formula	case	functional	remark	inward force on the departing fragment at 253.3 fs [eV/Å]	inward force on the departing fragment at 313.3 fs [eV/Å]	inward force on the departing fragment at 368.52 fs [eV/Å]	inward force on the departing fragment at 424.74 fs [eV/Å]	inward force on the departing fragment at 499.67 fs [eV/Å]	inward force on the departing fragment at 595.02 fs [eV/Å]
hydroxylated monoclinic HfO2(001), with 7.6 bridging OH per nm², then modified (OH replaced by Br: 3.8 per nm²)	recoil ejection of HfBr from the surface, kick along the outward normal to the group HfBr as a whole with ligands that it shared with its neighbours, which has 5 Hf-O and 1 Br-Hf bonds to the surface and whose Hf lies 2.60 Å below the highest atom, 1.06 nm² cell at 0 K, one trajectory after a recoil of 11.91 eV, the departing fragment being the kicked atoms with any ligands that hung on them, less any that have broken away	r2SCAN molecular dynamics	may be off, as the trajectory didn't conserve energy well	-0.44	0.54	-1.77	2.08	1.87	-1.85